Compound, Symmetry, System, Method, EA [eV]
(11-20) Li3AcBi2 surface, "P-3m1, no. 164", 9.5 Å thin film, optPBE-vdW, 3.2
LaInOSe2, P4/nmm, "(100) surface, 8.2 Å film", GGA-PBEsol, 3.3
SnPt3S8, -, 2D sheet, vdW-DF-cx, 4.8
Pb6Se5Te, C2/m, "(010) surface, 13.1 Å film", GGA-PBEsol, 3.9
CoAlCl6, "C2, no. 5", "2D sheet, 3 monolayers", HSE, 5.0
HgZnSe2, -, "film with its surfaces parallel to the (100) planes, thickness ≈ 11 Å, indexed as {10-10} in the underlying hexagonal cell, S substituted for the outermost Se", HSE, 4.4
Ga2AlAsSe3, Cm, "(010) surface, 3.9 Å film", r²SCAN, 3.3
ScOBr, Pmmn, "sheet, 3 layers", r²SCAN+D3(BJ)-ATM, 3.9
Ba2ZnNAs, P21/m, "(010) surface, 4.1 Å film", HISS, 1.2
(11-20) rhombohedral KO3I surface, -, 9.2 Å thin film, GGA-PBEsol, 3.2
(100) MgTe surface, "P4_2/mnm, no. 136", 15.5 Å thin film, HSE, 3.3
TiSiO4, P-421m, "(100) surface, 10.9 Å film", TM, 5.6